First-principles data

Within PBEsol+DMFT at 600 K, paramagnetic, MnSeO4 in Cmcm is found to have a largest equal-time local moment ⟨m_z²⟩^(1/2) from dynamical mean-field theory (DMFT) of 4.86 μ_B and a max. long-lived local moment m_z (DMFT, PM phase) of 4.8 μ_B.